{"compound": "Ba2Mg15Zn2", "space_group": "R-3m, No. 166", "method": "r²SCAN", "average atomic basin volume of barium from Bader analysis [Å³]": 31.9, "average atomic basin volume of magnesium from Bader analysis [Å³]": 19.4, "average atomic basin volume of zinc from Bader analysis [Å³]": 32.9}
{"compound": "BaNi3P3", "space_group": "Pm-3n, No. 223", "method": "r²SCAN", "average atomic basin volume of barium from Bader analysis [Å³]": 24.1, "average atomic basin volume of nickel from Bader analysis [Å³]": 13.3, "average atomic basin volume of phosphorus from Bader analysis [Å³]": 19.1}
{"compound": "TaNbV2Ni2", "space_group": "Amm2", "method": "r²SCAN", "average atomic basin volume of tantalum from Bader analysis [Å³]": 16.3, "average atomic basin volume of niobium from Bader analysis [Å³]": 15.4, "average atomic basin volume of vanadium from Bader analysis [Å³]": 11.7, "average atomic basin volume of nickel from Bader analysis [Å³]": 13.8}
{"compound": "Sc2MgIn5", "space_group": "Pbam, No. 55", "method": "r²SCAN", "average atomic basin volume of scandium from Bader analysis [Å³]": 13.3, "average atomic basin volume of magnesium from Bader analysis [Å³]": 7.5, "average atomic basin volume of indium from Bader analysis [Å³]": 28.6}
{"compound": "LaSc3Ni8", "space_group": "P3m1, No. 156", "method": "r²SCAN", "average atomic basin volume of lanthanum from Bader analysis [Å³]": 19.3, "average atomic basin volume of scandium from Bader analysis [Å³]": 10.9, "average atomic basin volume of nickel from Bader analysis [Å³]": 14.8}
{"compound": "Y2Zr2O5Se2", "space_group": "I4/mmm, No. 139", "method": "r²SCAN", "average atomic basin volume of yttrium from Bader analysis [Å³]": 13.6, "average atomic basin volume of zirconium from Bader analysis [Å³]": 11.1, "average atomic basin volume of oxygen from Bader analysis [Å³]": 16.4, "average atomic basin volume of selenium from Bader analysis [Å³]": 28.3}
{"compound": "LaPd2GeSi", "space_group": "I4mm, No. 107", "method": "r²SCAN", "average atomic basin volume of lanthanum from Bader analysis [Å³]": 21.1, "average atomic basin volume of palladium from Bader analysis [Å³]": 19.3, "average atomic basin volume of germanium from Bader analysis [Å³]": 18.8, "average atomic basin volume of silicon from Bader analysis [Å³]": 15.9}
{"compound": "AlCrW2O8", "space_group": "P2/c, No. 13", "method": "r2SCAN+U", "average atomic basin volume of aluminum from Bader analysis [Å³]": 3.3, "average atomic basin volume of chromium from Bader analysis [Å³]": 7.7, "average atomic basin volume of tungsten from Bader analysis [Å³]": 9.6, "average atomic basin volume of oxygen from Bader analysis [Å³]": 11.7}